First-principles data

Pb2SSe in C2/m was studied in r²SCAN, where its avg. distance from Pb to its 6 NNs equals 3.039 angstrom.
Within r²SCAN, AgCr4NiSe8 in F-43m is found to have a DOS near E_F (about ±0.4 eV) of 0.468 states/eV per atom and a highest spin moment of any atom of 3.035 Bohr magnetons.
Within r²SCAN, Ba2CN2Br2 in C2/m, No. 12 (-0.5% biaxial strain in the (001) plane) is found to have a strain energy of 0.184 meV per atom and an average in-plane stress (tensile positive) of -0.222 GPa.
RbMg4Sb3 in P4/mmm (at 2 GPa) was studied in GW (G0W0@HSE06), where its calculated bandgap equals 1.35 eV.
LiTlSSe in Cc was studied in PBEsol (remark: doubtful), where its low-frequency dielectric constant equals 12.5.
Within PET-OMat-S (machine-learned potential), ordered ZnSe0.75Te0.25 in R3m, No. 160 is found to have a polycrystalline shear modulus in the Voigt-Reuss-Hill approximation of 25.45 GPa, a Hill-averaged Young's modulus of 65.48 GPa, a single-crystal elastic constant C11 of 91.01 GPa, a single-crystal elastic constant C12 of 33.53 GPa, a single-crystal elastic constant C13 of 28.19 GPa and a single-crystal elastic constant C33 of 98.44 GPa.
Within PBEsol, ScInS2 in P6_3/mmc, No. 194 is found to have a polycrystalline transverse sound velocity of 2.773 km s⁻¹ and a Debye characteristic temperature from elastic data of 329.9 K.
GdSF in P4/nmm, No. 129 was studied in r²SCAN (remark: without LO-TO splitting), where its maximum zone-center phonon frequency (no LO-TO splitting) equals 361 cm⁻¹.